Computed values

Nd2Si2O7 (space group P41212); r2SCAN (remark: 4f moments left out); net spin moment: 0.0 Bohr magnetons per atom
Sr10AgO2(PO4)6 (space group P-3); r2SCAN (remark: the magnetic order is undecided); net spin moment: 0.0 Bohr magnetons per atom
Lu2TiTa2Si4 (lutetium titanium tantalum silicide) (space group P41212); r2SCAN; net spin moment: 0.0 Bohr magnetons per atom
zinc diazide (space group P21/c); r2SCAN+rVV10; net spin moment: 0.0 Bohr magnetons per atom
K2Fe2SnSi5O16 (space group P1); r2SCAN+U; net spin moment: 0.0 Bohr magnetons per atom
TiSb12O20 (space group I23); r2SCAN; net spin moment: 0.0 Bohr magnetons per atom
YCuWO6 (yttrium copper tungsten oxide) (space group Pna21); r2SCAN+U; net spin moment: 0.0 Bohr magnetons per atom
CaMn(BO3)2 (space group R-3); HSE06 (remark: the magnetic order is undecided); net spin moment: 0.0 Bohr magnetons per atom
ordered In0.75Al0.25Se (space group I-42m); r2SCAN+rVV10; net spin moment: 0.0 Bohr magnetons per atom
SrCaHf2O6 (space group P42/nmc); r2SCAN; net spin moment: 0.0 Bohr magnetons per atom
Si35C37 (space group P3m1); HSE06; net spin moment: 0.0 Bohr magnetons per atom
HgZr4N3 (space group R-3m); r2SCAN; net spin moment: 0.0 Bohr magnetons per atom
LaYAl2O6 (lanthanum yttrium aluminum oxide) (space group Pmn21); r2SCAN; net spin moment: 0.0 Bohr magnetons per atom
diarsenic trioxide (space group P21); r2SCAN+rVV10; net spin moment: 0.0 Bohr magnetons per atom
Be2ZnP6 (space group P-1); r2SCAN; net spin moment: 0.0 Bohr magnetons per atom
RbAgIn2O4 (space group P63/mmc); r2SCAN; net spin moment: 0.0 Bohr magnetons per atom
Rh2Ge3Te3 (space group Cc); r2SCAN+rVV10; net spin moment: 0.0 Bohr magnetons per atom
AuAlS2 (space group Pna21); HSE06; net spin moment: 0.0 Bohr magnetons per atom
BaAc2GeSe2 (space group Pmma); r2SCAN+rVV10; net spin moment: 0.0 Bohr magnetons per atom
β-copper(I) gallium oxide; HSE06; net spin moment: 0.0 Bohr magnetons per atom
ScZr2Pd2 intermetallic (space group I4/mmm); PBEsol; net spin moment: 0.0 Bohr magnetons per atom
Ca5Pt2 (space group R-3m); r2SCAN; net spin moment: 0.0 Bohr magnetons per atom
MnTiN2 (space group P-3m1); r2SCAN; net spin moment: 0.0 Bohr magnetons per atom
Sc5Pt2Cu3Sn3Sb2 (space group C2); r2SCAN; net spin moment: 0.0 Bohr magnetons per atom